Simulation summary

[RPBE on r2SCAN+rVV10 geometries] ferroelectric o-phase (Pca21) Hf0.5Zr0.5O2 (001) layer between two grounded Mo (110) contacts, 8 cation planes thick, ordered alloy, bcc Mo strained to fit the film, abrupt single-domain model, polarization counted from cubic fluorite, polarized from bottom to top, with one O vacancy between cation planes 4 and 5 from the bottom, on a site that is threefold in the bulk, one per 79 Å², neutral cell (remark: not checked against measurements): uncorrected vacancy formation energy referenced to O2 at 0 K = 5.82 eV
[PBEsol on r2SCAN+rVV10 geometries] short-circuited TiN(111)/Pca2_1-Hf0.5Zr0.5O2(001)/TiN(111) heterostructure with each electrode terminated by its Ti plane, 8 cation planes thick, ordered alloy, rock-salt TiN strained to fit the film, abrupt single-domain model, polarization counted from cubic fluorite, polarized from bottom to top, with one O vacancy between cation planes 1 and 2 from the bottom, on a site that is fourfold in the bulk, one per 79 Å², neutral cell (remark: not checked against measurements; the film became distorted at an interface): uncorrected vacancy formation energy referenced to O2 at 0 K = 5.88 eV